Simulation summary

HSE run on three-N-backbonded Si dangling bond plus NH2 near the interface between Si3N4 and the polar faces of GaN, 5.1 Å into the amorphous Si3N4 from interface 2, the N face, (000-1), of GaN against Si3N4 (remark: one site in one model; the site was built around H, so may be tight; a lower structure may be missing; not checked against measurements) finished: binding energy (positive if bound) relative to a free NH2 radical (charge 0 before and after) = 4.18 eV, binding energy (positive if bound) relative to a free NH2 radical (Fermi level at the VBM of GaN) = 2.59 eV, binding energy (positive if bound) relative to a free NH2 radical (Fermi level at mid-gap of GaN) = 4.18 eV, binding energy (positive if bound) relative to a free NH2 radical (Fermi level at the CBM of GaN) = 3.89 eV
HISS run on Si(001) surface covered with Si4O5N2, Si dangling bond (backed by three Si, a centre of the Pb family) with added NH2 near the interface, 0.9 Å into the Si from interface 1 (remark: one site in one model; the site was built around H, so may be tight; a lower structure may be missing; not checked against measurements) finished: binding energy (positive if bound) relative to a free NH2 radical (charge 0 before and after) = 2.45 eV, binding energy (positive if bound) relative to a free NH2 radical (Fermi level at the VBM of Si) = 2.45 eV, binding energy (positive if bound) relative to a free NH2 radical (Fermi level at mid-gap of Si) = 2.45 eV, binding energy (positive if bound) relative to a free NH2 radical (Fermi level at the CBM of Si) = 2.45 eV